* F-43m InSb(100)/P4/nmm ThOS(001) heterointerface: r2SCAN+rVV10 with HSE06 band edges valence offset (film less substrate) 2.02 eV, conduction offset (film less substrate) 0.262 eV
* C2/c PrNbO4(010) on P42/mnm TiO2(100): r2SCAN+rVV10 with HSE06 band edges (remark: 4f levels left out) valence offset (film less substrate) -0.373 eV, conduction offset (film less substrate) 1.49 eV